DFT results

Task: estimate the hybrid DFT (HSE06) result for a vanadium atom occupying a Zr lattice site in baddeleyite (zirconium(IV) oxide) (M_tot = 1 μ_B at q = 0, M_tot = 2 μ_B at q = -1) (remark: the host also self-traps holes; such energies were too low in their lab check).
Answer: vertical emission energy if radiative (hole capture at charge -1) 1.38 eV and vertical photoionization energy (hole release from charge 0) 3.97 eV

Task: estimate the DD-r²SCAN result for a Hg atom occupying an Al lattice site in α-aluminum(III) oxide (M_tot = 1 μ_B at q = 0, M_tot = 0 μ_B at q = -1) (remark: such values missed their lab check).
Answer: vertical emission energy if radiative (electron capture at charge 0) 6.12 eV, vertical photoionization energy (electron release from charge -1) 8.72 eV, vertical emission energy if radiative (hole capture at charge -1) 1.43 eV and vertical photoionization energy (hole release from charge 0) 4.03 eV

Q: What does DD-r²SCAN give for an Al atom occupying a Ti lattice site in anatase titanium(IV) oxide (M_tot = 1 μ_B at q = 0, M_tot = 0 μ_B at q = -1) (remark: the same atoms are lower as another defect; such values missed their lab check)?
A: The vertical emission energy if radiative (electron capture at charge 0) is 1.41 eV.

Task: estimate the hybrid DFT (HSE06) result for a vacancy of O next to a vacancy of O in monoclinic HfO2 (P21/c) (on the O site with 4 Hf neighbours at a mean 2.20 Å and the O site with 3 Hf neighbours at a mean 2.08 Å, net spin 1 μB at charge +1 and 0 μB at charge 0) (remark: such energies were too low in their lab check).
Answer: vertical emission energy if radiative (electron capture at charge +1) 0.81 eV and vertical photoionization energy (electron release from charge 0) 2.36 eV

Task: estimate the DFT (r2SCAN) result for a Cu atom occupying a Si lattice site in zinc blende SiGe (ordered alloy, total magnetic moment 0 μB for q = -1 and 1 μB for q = -2) (remark: the spin is unsure; such energies were too low in their lab check).
Answer: vertical emission energy if radiative (electron capture at charge -1) 0.16 eV, vertical photoionization energy (electron release from charge -2) 0.27 eV, vertical emission energy if radiative (hole capture at charge -2) 0.51 eV and vertical photoionization energy (hole release from charge -1) 0.61 eV

Task: estimate the DD-r²SCAN result for C on Si's site next to Ti on Si's site in β-Si3N4 (P63/m) (net spin 0 μB at charge -2 and 1 μB at charge -3, in a metastable form at charge -3) (remark: the spin is unsure; such values missed their lab check).
Answer: vertical emission energy if radiative (electron capture at charge -2) 0.72 eV, vertical photoionization energy (electron release from charge -3) 2.24 eV, vertical emission energy if radiative (hole capture at charge -3) 4.71 eV and vertical photoionization energy (hole release from charge -2) 6.23 eV

Q: What does DD-r²SCAN give for a Co atom occupying an Y lattice site in bixbyite yttrium sesquioxide (on Y bonded to 6 O at 2.28 Å on average, magnetization 3 μB per cell at charge +1 and 4 μB per cell at charge 0, not the lowest-energy form at charge +1) (remark: the same atoms are lower as another defect; such values missed their lab check)?
A: The vertical emission energy if radiative (electron capture at charge +1) is 4.66 eV and the vertical photoionization energy (electron release from charge 0) is 6.66 eV.

Q: What does DD-r²SCAN give for Mg on Si's site in 3C-SiC (F-43m) (net spin 2 μB at charge 0 and 1 μB at charge -1) (remark: such values missed their lab check)?
A: The vertical emission energy if radiative (electron capture at charge 0) is 1.29 eV, the vertical photoionization energy (electron release from charge -1) is 1.98 eV, the vertical emission energy if radiative (hole capture at charge -1) is 0.62 eV and the vertical photoionization energy (hole release from charge 0) is 1.31 eV.

Task: estimate the DD-r²SCAN result for a Cr atom occupying a Ti lattice site in tetragonal strontium titanium trioxide (M_tot = 2 μ_B at q = 0, M_tot = 3 μ_B at q = -1) (remark: depends on the cell's size; may include a distortion of the host itself; such values missed their lab check).
Answer: vertical emission energy if radiative (electron capture at charge 0) 1.19 eV, vertical photoionization energy (electron release from charge -1) 3.44 eV, vertical emission energy if radiative (hole capture at charge -1) 0.31 eV and vertical photoionization energy (hole release from charge 0) 2.56 eV

Q: What does DD-r²SCAN give for a Sb atom occupying a La lattice site in A-type lanthanum sesquioxide (total spin moment of 0 μB in the +2 charge state and 1 μB in the +1 charge state, with a metastable structure in the +1 charge state) (remark: one charge is never the lowest (negative U); such values missed their lab check)?
A: The vertical emission energy if radiative (electron capture at charge +2) is 0.45 eV and the vertical photoionization energy (electron release from charge +1) is 4.83 eV.

Task: estimate the DFT (r2SCAN) result for the complex formed by the Fe interstitial and a substitutional Al atom in diamond cubic elemental silicon (M_tot = 4 μ_B at q = +1, M_tot = 3 μ_B at q = 0) (remark: one charge would lose its carrier to a band; such energies were too low in their lab check).
Answer: vertical emission energy if radiative (electron capture at charge +1) 0.69 eV and vertical photoionization energy (hole release from charge +1) 0.08 eV

Task: estimate the DFT (r2SCAN) result for a Fe atom occupying a B lattice site in c-boron nitride (M_tot = 5 μ_B at q = 0, M_tot = 4 μ_B at q = -1) (remark: such energies were too low in their lab check).
Answer: vertical emission energy if radiative (electron capture at charge 0) 1.78 eV, vertical photoionization energy (electron release from charge -1) 2.51 eV, vertical emission energy if radiative (hole capture at charge -1) 2.48 eV and vertical photoionization energy (hole release from charge 0) 3.22 eV